Simulation summary

the reaction IrCp(CO)2(g) + 23/2 N2O(g) → Ir(s) + 5 CO2(g) + 2 CO(g) + H2(g) + 23/2 N2(g) + 3/2 H2O(g)
functional: ωB97M-V with measured sublimation enthalpies
remark: this method missed its lab check
ΔrH(298 K): -34.91 eV

the reaction RuCl2(CO)3(g) + O3(g) → Ru(s) + 3 CO2(g) + Cl2(g)
functional: ωB97M(2) with measured sublimation enthalpies
remark: the same calculation in ωB97M-V missed its lab check
ΔrH(298 K): -7.28 eV

reaction Zn(C2H5)2(g) + 1/2 [RhCl(CO)2]2(g) → Rh(s) + Zn(C2H5)Cl(g) + 1/2 C2H4(g) + 1/2 C2H6(g) + 2 CO(g)
functional: ωB97M(2) with measured sublimation enthalpies
remark: the same calculation in ωB97M-V missed its lab check
ΔrH(298 K): 0.11 eV

overall ALD reaction MoCl4(g) + 4 SiH(CH3)3(g) → Mo(s) + 4 SiCl(CH3)3(g) + 2 H2(g)
functional: ωB97M(2) with measured sublimation enthalpies
remark: the same calculation in ωB97M-V missed its lab check
ΔrH(298 K): -4.51 eV

the reaction 3/2 [RhCl(PF3)2]2(g) + 11/2 SiH4(g) → Rh3Si4(s) + 6 PF3(g) + 3/2 SiCl2(g) + 11 H2(g)
functional: ωB97M(2) with measured sublimation enthalpies and rev-vdW-DF2's formation energy of the solid
remark: the same calculation in ωB97M-V missed its lab check
ΔrH(298 K): -2.41 eV

reaction Ti(CH3CH(CH3)O)4(g) + 3 AlH3(N(CH3)3)(g) → Al3Ti(s) + 3 N(CH3)3(g) + 4 CH3C(CH3)O(g) + 13/2 H2(g)
functional: ωB97M-V with measured sublimation enthalpies and rev-vdW-DF2's formation energy of the solid
remark: this method missed its lab check
ΔrH(298 K): 4.94 eV

the reaction 3 IrCl(CO)3(g) + 13/2 SiH3N(CH3)2(g) → Ir3Si5(s) + 13/2 CH3NCH2(g) + 3/2 SiCl2(g) + 9 CO(g) + 13 H2(g)
functional: CCSD(T) with measured sublimation enthalpies and rev-vdW-DF2's formation energy of the solid
ΔrH(298 K): 6.46 eV

reaction CoCp(CO)2(g) + AlI3(g) + 5/2 H2(g) → CoAl(s) + CH3CHCH2(g) + C2H4(g) + 2 CO(g) + 3/2 I2(g)
functional: ωB97M(2) with measured sublimation enthalpies and rev-vdW-DF2's formation energy of the solid
remark: the same calculation in ωB97M-V missed its lab check
ΔrH(298 K): 4.25 eV

deposition of MoSi2(s) from MoF5(g) and 13/2 SiH3Cl(g), releasing 5/4 SiF4(g), 13/4 SiCl2(g) and 39/4 H2(g)
functional: CCSD(T) with measured sublimation enthalpies and rev-vdW-DF2's formation energy of the solid
ΔrH(298 K): -5.17 eV

the reaction TaBr5(g) + 9 SiH2I2(g) → TaSi2(s) + 9/2 SiI4(g) + 5/2 SiBr2(g) + 9 H2(g)
functional: ωB97M-V with measured sublimation enthalpies and rev-vdW-DF2's formation energy of the solid
remark: this method missed its lab check
ΔrH(298 K): 1.37 eV

reaction Ni(tmeda)Cl2(g) + 2 SiH3CH3(g) → NiSi2(s) + tmeda(g) + C2H2(g) + 4 H2(g) + 2 HCl(g), tmeda: tetramethylethylenediamine
functional: ωB97M-V with measured sublimation enthalpies and rev-vdW-DF2's formation energy of the solid
remark: this method missed its lab check
ΔrH(298 K): 3.56 eV